First-principles data

| formula | space group | functional | DOS at EF [per eV per atom] |
|---|---|---|---|
| BaCoAl6 | P4/mmm | DFT-r2SCAN | 0.44 |
| rhombohedral ordered Sc2Ge0.75Si0.25Te | No. 166 | DFT-r2SCAN | 0.13 |